DFT results

| crystal | symmetry | system | functional | remark | result |
|---|---|---|---|---|---|
| ruthenium metal (Ru) | P63/mmc | random distribution of interstitial carbon, 12.0 per 100 lattice sites | DFT-PBEsol | - | density 12.0 g/cm³; volume change from the perfect crystal with as many sites (uncertain by 0.5 points or more) 6.9 % |
| vacancy-compensated Sr-doped Pca2₁ HfO2, Sr on 3.12% of cation sites and vacancies on 1.56% of O sites | - | (001) film at -3% biaxial strain, one quasi-random Hf31SrO63 cell | r2SCAN+rVV10 | - | density 10.737 g/cm³; effective polar phonon frequency 331 cm-1 |
| solid Ti(C14H18Si2)(NEt2)2 (C14H18Si2 has SMILES C[Si]1(C)c2ccc[c-]2[Si](C)(C)c2ccc[c-]21) | - | molecular crystal, space group P21/c, 4 formula units per primitive cell, hypothetical packing copied from the Zr analogue | rev-vdW-DF2 | - | density 1.282 g/cm³; lattice constant along the unique axis 9.047 Å |
| Ir20Al80 with an amorphous structure | - | melt-quenched | DFT-PBEsol | a learned potential made the glass | density 6.17 g/cm³ |
| (Y, Ta) co-doped monoclinic Hf0.5Zr0.5O2 (P21/c) with 12.5% Y and 12.5% Ta on the cation sites | - | stress-free, one quasi-random Hf12Zr12Y4Ta4O64 cell | r2SCAN+rVV10 | - | density 7.949 g/cm³; effective polar phonon frequency 337 cm-1 |
| polar orthorhombic (Pca21) Hf0.5Zr0.5O2 with Sc on 12.5% of the cation sites and Ta on 12.5% of the cation sites | - | stress-free, one quasi-random Hf12Zr12Sc4Ta4O64 cell | r2SCAN+rVV10 | - | density 8.116 g/cm³; effective polar phonon frequency 309 cm-1 |
| wurtzite AlN doped with 16.7% Sc on the cation sites, with the dopants aligned in continuous columns along the c axis | - | stress-free, Al40Sc8N48 cell | r2SCAN+rVV10 | - | density 3.341 g/cm³; effective polar phonon frequency (perpendicular to c) 643 cm-1; effective polar phonon frequency (along c) 544 cm-1 |
| ZrO2 in the tetragonal P42/nmc structure with Ga replacing 6.25% of the cations, charge-balanced by vacancies on 1.56% of the O sites | - | clamped to the polar phase's (111) plane at +3% biaxial strain, in its own lowest orientation, one quasi-random Zr30Ga2O63 cell | r2SCAN+rVV10 | the tetragonal cell is distorted, and is tetragonal only on average | density 5.853 g/cm³; effective polar phonon frequency 217 cm-1 |
| intermetallic OsAl | Pm-3m | vacancies created by randomly removing Al atoms, 6.1 per 100 lattice sites, or 12% of the Al sites | DFT-PBEsol | - | density 13.6 g/cm³; volume change from the perfect crystal with as many sites (uncertain by 0.5 points or more) -2.8 % |
| tungsten silicide (WSi2) | I4/mmm | vacancies created by randomly removing Si atoms, 12.2 per 100 lattice sites, or 18% of the Si sites | DFT-PBEsol | a cell changed shape, which a film might not allow | density 9.91 g/cm³; volume change from the perfect crystal with as many sites (uncertain by 0.5 points or more) -3.9 % |
| tetragonal (P42/nmc) HfO2 with Al on 6.25% of the cation sites and Nb on 6.25% of the cation sites | - | clamped to the polar phase's (001) plane at -2% biaxial strain, in its own lowest orientation, one quasi-random Hf28Al2Nb2O64 cell | r2SCAN+rVV10 | the tetragonal cell is distorted, and is tetragonal only on average | density 9.890 g/cm³; effective polar phonon frequency 261 cm-1 |
| polar o-ZrO2 with 6.25% of the cations replaced by Ce | - | (111) film at +2% biaxial strain, one quasi-random Zr30Ce2O64 cell | r2SCAN+rVV10 | - | density 5.960 g/cm³; effective polar phonon frequency 275 cm-1 |